- InAsS3 in Cmc21: r2SCAN+rVV10 In 5s orbital occupancy per atom 0.9, indium 5s band centre (filled states only, valence band top at zero) -6.46 eV, In 5p orbital occupancy per atom 1.6, As 4s orbital occupancy per atom 1.9, arsenic 4s band centre (filled states only, valence band top at zero) -10.01 eV, As 4p orbital occupancy per atom 2.6
- TaNbGe in #62: r2SCAN Ge 4p orbital occupancy per atom 2.9, centre of gravity of the occupied Ge 4p states with respect to the Fermi energy -3.93 eV
- CsRb2F3 in #71: r2SCAN Cs 5p orbital occupancy per atom 5.9, cesium 5p band centre (filled states only, valence band top at zero) -5.28 eV, Rb 4p orbital occupancy per atom 6.0, rubidium 4p band centre (filled states only, valence band top at zero) -7.73 eV, F 2p orbital occupancy per atom 5.8, fluorine 2p band centre (filled states only, valence band top at zero) -0.53 eV
- SrZnMnF6 in #149: r2SCAN+U Zn 3d orbital occupancy per atom 10, zinc 3d band centre (filled states only, valence band top at zero) -4.55 eV, Mn 3d orbital occupancy per atom 5.1, manganese 3d band centre (filled states only, valence band top at zero) -1.64 eV, F 2p orbital occupancy per atom 5.8, fluorine 2p band centre (filled states only, valence band top at zero) -4.24 eV
- C3H10N10O2 in P-1: r2SCAN+rVV10 N 2p orbital occupancy per atom 3.3, nitrogen 2p band centre (filled states only, valence band top at zero) -4.76 eV
- K3Np3SnS8 in #166: r2SCAN+rVV10 K 3p orbital occupancy per atom 6.0, centre of gravity of the occupied K 3p states with respect to the Fermi energy -14.37 eV, Np 6d orbital occupancy per atom 2.0, Np 5f orbital occupancy per atom 4.1, centre of gravity of the occupied Np 5f states with respect to the Fermi energy -0.90 eV, Sn 5s orbital occupancy per atom 1.4
- Fe3RhO in #221: r2SCAN Fe 3d orbital occupancy per atom 6.6, centre of gravity of the occupied Fe 3d states with respect to the Fermi energy -3.26 eV, Rh 4d orbital occupancy per atom 8.5, centre of gravity of the occupied Rh 4d states with respect to the Fermi energy -2.49 eV, O 2p orbital occupancy per atom 5.0, centre of gravity of the occupied O 2p states with respect to the Fermi energy -8.69 eV
- KAlWO5 in #15: r2SCAN O 2p orbital occupancy per atom 5.0, oxygen 2p band centre (filled states only, valence band top at zero) -2.19 eV
- C6H2ClLi2N9 in P1: r2SCAN+rVV10 C 2p orbital occupancy per atom 1.8, carbon 2p band centre (filled states only, valence band top at zero) -6.33 eV, N 2p orbital occupancy per atom 3.6, nitrogen 2p band centre (filled states only, valence band top at zero) -3.83 eV, H 1s orbital occupancy per atom 0.5, hydrogen 1s band centre (filled states only, valence band top at zero) -7.75 eV
- K2MnIn2O6 in #12: r2SCAN+U In 5p orbital occupancy per atom 0.7, indium 5p band centre (filled states only, valence band top at zero) -2.79 eV, O 2p orbital occupancy per atom 5.0, oxygen 2p band centre (filled states only, valence band top at zero) -1.86 eV
- PdPtCu2 in #225: r2SCAN Pd 4d orbital occupancy per atom 9.5, centre of gravity of the occupied Pd 4d states with respect to the Fermi energy -2.45 eV, Pt 5d orbital occupancy per atom 9.2, centre of gravity of the occupied Pt 5d states with respect to the Fermi energy -2.64 eV, Cu 3d orbital occupancy per atom 9.7, centre of gravity of the occupied Cu 3d states with respect to the Fermi energy -2.11 eV
- Cu2As4S3Cl2 in #11: r2SCAN+rVV10 Cu 3d orbital occupancy per atom 9.7, copper 3d band centre (filled states only, valence band top at zero) -1.28 eV, As 4s orbital occupancy per atom 1.8, arsenic 4s band centre (filled states only, valence band top at zero) -10.34 eV, As 4p orbital occupancy per atom 3.0, S 3p orbital occupancy per atom 4.4